First-principles data

We ran r²SCAN on an In atom (bonded to 5 O; 3.31 Å from the defect) at interstitial H (charge -1; as H on metal; nearest metals Zn at 1.7 Å, In at 2.0 Å, Zn at 2.5 Å, Zn at 3.2 Å and In at 3.3 Å) in non-crystalline In-Zn oxide of metal composition In:Zn = 5:1 (remark: not checked against measurements; a learned potential made the glass; usually not the lowest form at this charge; without the cell's charged background, about 0.2 eV higher per unit of positive charge; with the core hole its sign may differ) and found that its initial-state ΔBE(In 1s) vs. the In mean in the defect-free film is -0.14 eV and its initial-state ΔBE(In 1s) vs. the same atom without the defect is -0.05 eV.

When a free-standing ZrO2 slab (parent phase: tetragonal P42/nmc, orientation: (110), cation layers: 6) (indexed on a 3.6 × 3.6 × 5.2 Å cell, with 2 HF taken up on each face per 26 Å² cell) is calculated with r2SCAN+rVV10 (remark: not checked against measurements; the bare film is only metastable; it may have no barrier to the lower form; sensitive to the arrangement of H; only metastable), the ionisation energy change ΔIE from the bare film (bulk band-edge reference, two-face average) is -0.51 eV.

We ran RPBE on a perfect crystal of fcc Cu (pulled normal to (513) at 0 K with the lateral lattice held and no shear, in its smallest cell, which allows no slip, tension positive) and found that its axial stress at an applied strain of 31.5% is 16.9 GPa, its axial stress at an applied strain of 33% is 16.9 GPa, its axial stress at an applied strain of 36% is 16.7 GPa and its axial stress at an applied strain of 39% is 16.5 GPa.

We ran harmonic transition-state theory on rev-vdW-DF2 on the reaction SiIN(CH3)2* → SiN(CH3)2* + I* on Si/Ti-terminated C54-TiSi2(131) (axes a < b < c) (remark: this method missed its lab check on barriers; a bond is so stretched that an adsorbate may be little more than its pieces) and found that its log10 kf(200 °C) in s⁻¹ is 8.8, its log10 kf(300 °C) in s⁻¹ is 9.5 and its log10 kf(400 °C) in s⁻¹ is 10.0.

We ran HSE06 ΔSCF on r2SCAN+rVV10 geometries on a Ru atom (in a molecule with no bond to the surface; bonded to 10 C) of intact adsorbed RuCp2 on surface-hydroxylated (0001) α-Al2O3 (areal density of bridging OH = 15.3 nm⁻²) (coverage 0.73 per nm²) (remark: not checked against measurements; less sure for a transition metal in a compound) and found that its core-level Ru 3d5/2 binding-energy shift (relative to Ru bonded to 10 C in gaseous RuCp2) is -0.85 eV.

We ran HSE06 on an interstitial Ti atom (Ti_i) in GaAs (gallium arsenide) (charge +1, spin 3/2, about Td symmetry, nucleus: Ti with 4 Ga at 2.63 Å and 6 As at 2.85 Å, part of the defect and with the most spin) (remark: transition-metal guests' couplings missed their lab check; much of the isotropic part may be the PAW potential's error; the orbital term is left out, and may be large) and found that its ⁴⁷Ti principal hyperfine coupling constant (smallest in magnitude) is 21.3 MHz, its principal value of A(⁴⁷Ti) with the second-largest magnitude is 21.3 MHz, its largest-magnitude principal value of the ⁴⁷Ti hyperfine tensor is 21.3 MHz and its core-polarization (CP) term of the ⁴⁷Ti contact hyperfine interaction is 33.9 MHz.

We ran HISS on a Si vacancy near the interface of SiO2 on Si0.75Ge0.25(001) strained to Si (3.5 Å into the Si0.75Ge0.25 from interface 1, at a site bonded to 1 Ge + 3 Si) (remark: one site in one model; shallow levels aren't counted; a nearby site is lower; a lower state of another sort isn't counted; includes a wider rearrangement of the stack) and found that its most stable defect charge state with the Fermi energy at the valence-band maximum of Si0.75Ge0.25 is 0.00 e and its equilibrium charge state with EF at the conduction band edge of Si0.75Ge0.25 is -2 e.

We ran r2SCAN-D4//ωB97X-D3(BJ) on the gas-phase dissociative electron attachment e⁻ + Hf(NHMe)(NMe2)3 → Hf(NHMe)(NMe2)2 + NMe2⁻ (remark: not checked against measurements) and found that its thermochemical threshold Eth(0 K) is 3.40 eV.

When HBr on (010)-oriented ScSi with a mixed Sc/Si terminating layer (crystal axes chosen so that c < a < b) is calculated with rev-vdW-DF2 (remark: this method missed its lab check on binding energies; some starts fell apart, so it may be short-lived), the harmonic free energy of adsorption at 10 Pa and 200 °C is 0.55 eV, the harmonic free energy of adsorption at 10 Pa and 300 °C is 0.76 eV and the harmonic free energy of adsorption at 10 Pa and 400 °C is 0.97 eV.

When H2O2 oxidation of the Si–H bond of the Si model cluster SiH(SiH3)2–H in water (1 further explicit water, etchant at 1 mol/L, multistep oxidation) is calculated with DLPNO-CCSD(T)/CBS//B3LYP-D4 plus ωB97M-V/SMD solvation (remark: this method missed its lab check), the Gibbs free energy barrier at 25 °C (largest rise from the reactants or any preceding minimum) is 161.7 kJ/mol and the per-bond log10 TST rate (rate in s⁻¹) for 1 M etchant at T = 25 °C is -15.5.

When the reaction of HF with In(OH)2(H2O)–PH2 (model compound for InP) that cleaves the In–P linkage in aqueous solution (2 further explicit waters, etchant at 1 mol/L, a path on which the metal first binds the new group) is calculated with DLPNO-CCSD(T)/CBS//B3LYP-D4 plus ωB97M-V/SMD solvation (remark: this method missed its lab check; the metal has fewer neighbors than in many solids, so may react far more easily than its film; the metal may hold too few waters; ωB97M-V's barriers on metals are below measured ones), the Gibbs free energy barrier at 25 °C (largest rise from the reactants or any preceding minimum, including off-path minima) is 99.1 kJ/mol and the per-bond log10 TST rate (rate in s⁻¹) for 1 M etchant at T = 25 °C is -4.6.

We ran RPBE//rev-vdW-DF2 on MoCl4 on Mo(110) with 10.7 preadsorbed CO per nm² (1.12 nm² cell) (remark: the same calculation in rev-vdW-DF2 missed its lab check on clean surfaces; it may split as it lands; a ligand has nearly left the adsorbed molecule) and found that its adsorption energy E_ads (negative = bound) is 1.16 eV.

We ran r2SCAN+rVV10 on the reaction O-H* + SnBr4 → O-SnBr3* + HBr (first ligand exchange) on hydroxylated β-Ga2O3(010), with 5.8 terminal OH and 5.8 bridging OH per nm² (1.37 nm² cell) (remark: this method missed its lab check on barriers; a higher saddle may lie on the way; a lower path may exist; the path ends above the lowest product, and the step's own rise may be far lower) and found that its Ea,overall incl. desorption (largest energy increase from any state to a later one) is 1.68 eV.

When a Nb-for-Cd substitution (Nb_Cd) in Mg3CdTe4 [P-43m] (an ordered alloy) is calculated with r2SCAN+rVV10 with HSE06 band edges, the highest stable charge q is 2 e and the lowest thermodynamically stable charge state is 0.00 e.

When the Sr-H pair (Sr_Hf–H_i) in HfZrO4 (HZO) [Pc] (an ordered alloy, in its lowest form at each charge) is calculated with DD-r2SCAN (remark: not checked against measurements), the charge-state transition level (−/3−) referenced to the VBM is 4.42 eV, the d(ET − EV)/dp, -1/-3 level is 8 meV/GPa and the pressure coefficient of the (-1/-3) transition level relative to the conduction band, as depth below the CBM is 6 meV/GPa.

We ran rev-vdW-DF2//r2SCAN+rVV10 on the reaction O-H* + LaCp3 → O-La(C5H5)2* + CpH (first ligand exchange) on α-cristobalite SiO2(101) with a single-silanol surface concentration of 4.9 × 10¹⁴ cm⁻² (1.63 nm² cell) (remark: not checked against measurements) and found that its energy change on reactant adsorption (adsorbed minus separated) is -1.46 eV, its final-state energy with the by-product desorbed, referenced to the isolated reactants is -0.28 eV, its reaction energy ΔE at the best site sampled, with reactants and products at infinite separation is -0.93 eV, its ΔE (separated reactants → adsorbed products, before desorption) is -1.24 eV and its volatile by-product desorption energy is 0.96 eV.